DFT results

tetragonal AgBaTe₂S₄ [I4̄2m, #121] by r2SCAN+rVV10 -> width of the hyperbolic frequency range 0.00 eV, average interband ε₂ between 800 and 2500 nm 35
Sr3Zn7Al2 [R-3m] by DFT-r2SCAN -> width of the hyperbolic frequency range 0.00 eV, average interband ε₂ between 800 and 2500 nm 52
orthorhombic Zn₇Ni₅Zr [Imm2, #44] by DFT-r2SCAN -> width of the hyperbolic frequency range 0.00 eV, average interband ε₂ between 800 and 2500 nm 49
rhombohedral AlAg₃Sc₄ [R3̄m, #166] by DFT-r2SCAN -> width of the hyperbolic frequency range 0.00 eV, average interband ε₂ between 800 and 2500 nm 16
V7Ga3H2 [Cmmm] by DFT-r2SCAN -> width of the hyperbolic frequency range 0.00 eV, average interband ε₂ between 800 and 2500 nm 48
BaLa2Te3 [P-3m1] by r2SCAN+rVV10 -> width of the hyperbolic frequency range 0.19 eV, average interband ε₂ between 800 and 2500 nm 11
tetragonal BiZnPd₂ [P4/mmm, #123] by DFT-r2SCAN -> width of the hyperbolic frequency range 0.00 eV, average interband ε₂ between 800 and 2500 nm 34
hexagonal SnHf₄C₂S [P6̄m2, #187] by DFT-r2SCAN -> width of the hyperbolic frequency range 0.00 eV, average interband ε₂ between 800 and 2500 nm 28